{"formula": "MgPt5Pd2", "sg": "I4/mmm", "xc": "EAM (force field)", "elastic constant C44 [GPa]": 70.11, "Poisson's ratio (Hill average)": 0.393, "longitudinal speed of sound in a polycrystal [km/s]": 4.311, "transverse speed of sound in a polycrystal [km/s]": 1.810, "elastic Debye temperature [K]": 246.0}
{"formula": "Sc4Zn3Si", "sg": "R-3m", "xc": "PET-OMat-S (machine-learned potential)", "elastic constant C44 [GPa]": 30.53, "Poisson's ratio (Hill average)": 0.308, "longitudinal speed of sound in a polycrystal [km/s]": 5.225, "transverse speed of sound in a polycrystal [km/s]": 2.753, "elastic Debye temperature [K]": 346.9}
{"formula": "Cu₃AgNi", "sg": "R3m", "xc": "PET-OMat-S (machine-learned potential)", "elastic constant C44 [GPa]": 40.38, "Poisson's ratio (Hill average)": 0.345, "longitudinal speed of sound in a polycrystal [km/s]": 4.676, "transverse speed of sound in a polycrystal [km/s]": 2.275, "elastic Debye temperature [K]": 324.8}
{"formula": "ZnLa₂Ca", "sg": "P4mm", "xc": "PET-MAD-S 1.6 (machine-learned potential)", "elastic constant C44 [GPa]": 20.12, "Poisson's ratio (Hill average)": 0.273, "longitudinal speed of sound in a polycrystal [km/s]": 2.919, "transverse speed of sound in a polycrystal [km/s]": 1.630, "elastic Debye temperature [K]": 170.7}
{"formula": "In₆Ni₃Pd", "sg": "P3m1", "xc": "SevenNet-0 (machine-learned potential)", "elastic constant C44 [GPa]": 18.06, "Poisson's ratio (Hill average)": 0.410, "longitudinal speed of sound in a polycrystal [km/s]": 3.741, "transverse speed of sound in a polycrystal [km/s]": 1.459, "elastic Debye temperature [K]": 185.5}
{"formula": "Mg3Y3PdCuGa", "sg": "P-6", "xc": "MACE-MPA-0 (machine-learned potential)", "elastic constant C44 [GPa]": 44.87, "Poisson's ratio (Hill average)": 0.311}
{"formula": "VMg₂O₄", "sg": "Fd3̄m", "xc": "DFT (PBEsol)", "elastic constant C44 [GPa]": 88.67, "largest spin moment on one atom [μB]": 0.807, "Poisson's ratio (Hill average)": 0.297}
{"formula": "GaV₄C₃", "sg": "P6₃/mmc", "xc": "SevenNet-l3i5 (machine-learned potential)", "elastic constant C44 [GPa]": 79.59, "Poisson's ratio (Hill average)": 0.344}
{"formula": "Zn₆CdTe₇", "sg": "R3m", "xc": "PET-MAD-S 1.6+D3(BJ) (machine-learned potential)", "elastic constant C44 [GPa]": 18.82, "Poisson's ratio (Hill average)": 0.301}
{"formula": "Al₂Zr₆P", "sg": "P6̄2m", "xc": "PET-OMat-S (machine-learned potential)", "elastic constant C44 [GPa]": 63.33, "Poisson's ratio (Hill average)": 0.296, "longitudinal speed of sound in a polycrystal [km/s]": 5.576, "transverse speed of sound in a polycrystal [km/s]": 3.002, "elastic Debye temperature [K]": 365.5}
{"formula": "Ga5Al3Se5S3", "sg": "P3m1", "xc": "PET-OMat-S+D3(BJ) (machine-learned potential)", "elastic constant C44 [GPa]": 9.61, "Poisson's ratio (Hill average)": 0.235}
{"formula": "Pd₂PtCo₃", "sg": "P3m1", "xc": "MACE-MPA-0 (machine-learned potential)", "elastic constant C44 [GPa]": 74.79, "Poisson's ratio (Hill average)": 0.311}
{"formula": "Ta3Nb4Rh", "sg": "P4/mmm", "xc": "PET-OMat-S (machine-learned potential)", "elastic constant C44 [GPa]": 30.36, "Poisson's ratio (Hill average)": 0.412, "longitudinal speed of sound in a polycrystal [km/s]": 4.427, "transverse speed of sound in a polycrystal [km/s]": 1.712, "elastic Debye temperature [K]": 221.4}
{"formula": "Co12NiPd3", "sg": "P-6m2", "xc": "PET-OMat-S (machine-learned potential)", "elastic constant C44 [GPa]": 69.63, "highest zone-centre vibration of the computed cell [cm⁻¹]": 324.0, "energy of mixing from Co3Ni and Co3Pd in the P-6m2 structure [meV/atom]": 0.917, "Poisson's ratio (Hill average)": 0.294, "longitudinal speed of sound in a polycrystal [km/s]": 5.509, "transverse speed of sound in a polycrystal [km/s]": 2.975}
{"formula": "H3SeBr", "sg": "R3m", "xc": "DFT-LDA", "remark": "doubtful: it relaxed to a cell whose proportions differ from the given one's by over 8%", "elastic constant C44 [GPa]": 12.03, "Poisson's ratio (Hill average)": 0.307}
{"formula": "ZnPd₂Sc₃", "sg": "P4/mmm", "xc": "PET-MAD-S 1.6 (machine-learned potential)", "elastic constant C44 [GPa]": 43.24, "Poisson's ratio (Hill average)": 0.308, "longitudinal speed of sound in a polycrystal [km/s]": 4.721, "transverse speed of sound in a polycrystal [km/s]": 2.485, "elastic Debye temperature [K]": 315.2}